## IrSn2 (Fm-3m), -0.8% biaxial strain in the (001) plane
HSEsol results
density of states within about 0.2 eV of the Fermi energy: 0.350 states/eV per atom
average band velocity magnitude at EF: 8.856 10⁵ m/s

## Co4 Ni1 Rh3 (P4mm), -2.25% axial strain in the [110] direction
GAM results
density of states within about 0.2 eV of the Fermi energy: 1.230 states/eV per atom
spin polarization near the Fermi level: -41.52 %
largest on-site spin moment: 1.912 μ_B

## Ta5Mn3 (P4/mmm), +1.5% uniaxial strain along [001]
r2SCAN results
density of states within about 0.2 eV of the Fermi energy: 0.316 states/eV per atom
ΔE vs. the undeformed cell: 3.273 meV atom⁻¹
σ (uniaxial, tension positive): 4.648 GPa

## YTiVIr2 (I-4m2), on the lattice of YTiNbIr2
HSE03 results
density of states within about 0.2 eV of the Fermi energy: 0.561 states/eV per atom

## Ta2Cr3C2N3 (P3m1)
WC results
density of states within about 0.2 eV of the Fermi energy: 0.253 states/eV per atom

## Cu2 Ti1 (Cmcm), ε = +1.5% along [001], all other strain components zero
r2SCAN results
density of states within about 0.2 eV of the Fermi energy: 0.533 states/eV per atom
ΔE vs. the undeformed cell: 2.449 meV atom⁻¹
σ (uniaxial, tension positive): 3.736 GPa

## ZrTi3Co2Ge2 (Pm)
LDA results
density of states within about 0.2 eV of the Fermi energy: 0.893 states/eV per atom

## Ba2ZnAl (Imm2)
r2SCAN results
remark: doubtful
density of states within about 0.2 eV of the Fermi energy: 0.715 states/eV per atom